DFT results

Crystal	Space group	Case	Functional	Result
MgRh2S4	Fd-3m	temperature: 300, mass of: Rh, mass: 27.0	Boltzmann equation in the hybrid HSE06, with Rh's mass set to 27	coherence fraction κ_C/κ_L at room temperature (HSE06 phonon BTE, one element's mass changed) 1.87 %; four-phonon scattering fraction for heat-carrying phonons at room temperature (BTE, HSE06, one element's mass changed) 2.9 %; 50% heat accumulation mean free path Λ_50 at room temperature from the Boltzmann transport equation (HSE06, mass substitution on one element) 213.1 nm; a-axis phonon thermal conductivity κ_ph at room temperature from HSE06 Boltzmann transport with one element's mass artificially changed 30.22 W m-1 K-1; lattice thermal conductivity along the b axis at room temperature from the Boltzmann transport equation in HSE06 with the atomic mass of one element changed 30.22 W m-1 K-1; κ_ph parallel to c at room temperature from the Peierls–Boltzmann equation at the HSE06 level, with one element assigned a different mass 30.22 W m-1 K-1
triclinic YScTe2Se2	P-1	temperature: 600, bands: hse06, carriers: electrons, doping: 19	strained cells' levels (r2SCAN, without spin-orbit coupling)	deformation potential constant E_1 for electrons 4.4 eV